Ibam Ba2ZnSb2 (011)/R3m InSe (0001) interface, lattice match 2; r²SCAN+rVV10 with HSE06 band edges; VBM of Ba2ZnSb2 relative to InSe 1.31 eV; CBM of Ba2ZnSb2 relative to InSe 0.797 eV
I41/amd Mo2N (001)/F-43m NbFeSb (100); r²SCAN+rVV10; d_min (film–substrate) 2.59 angstrom; interfacial dipole -0.0387 eV
I4/mmm In(101) on P6/mmm CoSn(0001); r²SCAN+rVV10; work of separation W_sep 2.58 J m⁻²; d_min (film–substrate) 2.58 angstrom; contact potential difference (CPD) -0.806 eV
Fm-3m K2Te (110)/Fd-3m Ge (110) interface; r²SCAN+rVV10 with HSE06 band edges; VBM of K2Te relative to Ge -1.94 eV; CBM of K2Te relative to Ge 0.166 eV
Mo3Si on InAlAs2(110); r²SCAN; interfacial energy γ 1.66 J m⁻²
P-3m1 ZrTe2 (0001)/P63/mmc K3As (0001), lattice match 2; r²SCAN+rVV10 (remark: this method failed a lab check: work of separation); work of separation W_sep 0.611 J m⁻²
Fm-3m NbN (100)/P43212 Y2Ge2O7 (001); r²SCAN+rVV10; d_min (film–substrate) 1.91 angstrom
Fm-3m K2SnCl6 (110)/Fm-3m PbS (110) interface; r²SCAN+rVV10 with HSE06 band edges; VBM of K2SnCl6 relative to PbS -3.70 eV; CBM of K2SnCl6 relative to PbS -0.449 eV
tetragonal Ni3P; r²SCAN+rVV10; work of adhesion to Mg(0001) (r2SCAN+rVV10) 2.26 J m⁻²; interface energy with Mg(0001) (r2SCAN+rVV10) 0.22 J m⁻²; wetting ratio Wad/2γ with Mg(0001) (r²SCAN+rVV10) 1.593
P42/nmc ZrO2 (001)/Fm-3m SrO (100) interface; r²SCAN+rVV10 with HSE06 band edges; VBM of ZrO2 relative to SrO -1.68 eV; CBM of ZrO2 relative to SrO -0.765 eV
Hg0.3125Zn0.6875Se0.375Te0.625/ZnTe heterojunction, strained to ZnTe (110); HSE06 + spin-orbit coupling; CBM of ZnTe relative to Hg0.3125Zn0.6875Se0.375Te0.625 1.02 eV; VBM of Hg0.3125Zn0.6875Se0.375Te0.625 relative to ZnTe -0.00676 eV; calculated band gap of Hg0.3125Zn0.6875Se0.375Te0.625 0.971 eV; calculated band gap of ZnTe 1.99 eV
Fm-3m Ag (111)/P21/c Ba2TiO4 (10-1); r²SCAN+rVV10 (remark: this method failed a lab check: work of separation); work of separation W_sep 0.804 J m⁻²